First-principles data

- F-43m TaRuSb(100) on Pm-3m KMnF3(100): r2SCAN+rVV10 work of separation 0.769 J/m², shortest distance across 2.28 Å, interface dipole 0.140 eV
- BaNi2Si2 (Cmcm, orthorhombic): r2SCAN energy given off on taking up solid Cu 0.00 eV per Cu atom, mass that the first step takes up as Cu 0.0 %